rev-vdW-DF2 predicts that an ordered monolayer of the thiol C4H10S (R-SH → RS* + ½ H2, R = butyl) on bare Ti(0001) (5.39 molecules per nm², 2 per cell) (remark: this kind of calculation missed its lab check; r2SCAN+rVV10's magnetism here may be an artefact; such changes were mostly too negative; without spin, though the layer may be magnetic) has a change in work function on coating of -2.11 eV.

BEEF-vdW on rev-vdW-DF2 geometries gives an ordered monolayer of the aminosilane C12H29NSi (O-H* + R-SiMe2(NMe2) → O-SiMe2R* + HNMe2, R = octyl) on hydroxylated rutile SnO2(110), with 4.7 terminal OH and 4.7 bridging OH per nm² (3.11 molecules per nm², 2 per cell) (remark: this kind of calculation missed its lab check; sensitive to the slab's thickness; such changes were mostly too negative) a change in work function on coating (the step in the vacuum level, with no band bending) of -0.38 eV.